Mg2PdH4 (I4/mmm) / hybrid DFT (HSE06) (remark: doubtful: it includes the strain energy of another functional's geometry) / energy of formation -0.26 eV per atom
CsRbHgTe (F-43m) / DFT (r2SCAN) / energy of formation -0.91 eV per atom
LiScTe2 (P-3m1) / MACE-MPA-0 (machine-learned potential) / volume 26.0 Å³ per atom
AlGa5InSb7 (R3m) / DFT (r2SCAN) / lowest optical phonon at the zone centre (negative if imaginary) 25.33 cm⁻¹